DFT results

| compound | symmetry | experimental value | functional | result |
|---|---|---|---|---|
| trigonal Ti2N2S | P-3m1 | - | DFT-HSE06 | elastic stiffness coefficient c44 110.3 GPa; Poisson's ratio from the Hill-averaged bulk and shear moduli 0.292; longitudinal wave velocity of the polycrystalline aggregate 8.439 km s⁻¹; transverse elastic wave velocity in the polycrystal 4.574 km s⁻¹; Debye temperature from elastic constants 665.0 K |
| trigonal SrTeWO6 | P3 | - | PET-OMat-S (machine-learned potential) | elastic stiffness coefficient c44 27.99 GPa; Poisson's ratio from the Hill-averaged bulk and shear moduli 0.289; longitudinal wave velocity of the polycrystalline aggregate 4.048 km s⁻¹; transverse elastic wave velocity in the polycrystal 2.205 km s⁻¹; Debye temperature from elastic constants 291.8 K |
| Li3PSe4 | I-42m | - | PET-OMAD-S (machine-learned potential) | elastic stiffness coefficient c44 13.67 GPa; Poisson's ratio from the Hill-averaged bulk and shear moduli 0.378; longitudinal wave velocity of the polycrystalline aggregate 3.413 km s⁻¹; transverse elastic wave velocity in the polycrystal 1.514 km s⁻¹; Debye temperature from elastic constants 180.3 K |
| K | Im-3m | C44 1.88 GPa (bcc, single crystal, 295 K, adiabatic), Poisson's ratio 0.35 (bcc, 298 K, annealed) | WC | elastic stiffness coefficient c44 2.79 GPa; Poisson's ratio from the Hill-averaged bulk and shear moduli 0.337 |